{"formula": "CrSbBr6", "sg": "C2", "xc": "r2SCAN+U+rVV10", "effective hole mass for density of states calculations [m0]": 5.2, "effective density of states at the valence band edge at 300 K [per cm³]": 3e+20, "VB1–VB2 splitting in the spin channel of the VBM [eV]": 0.07}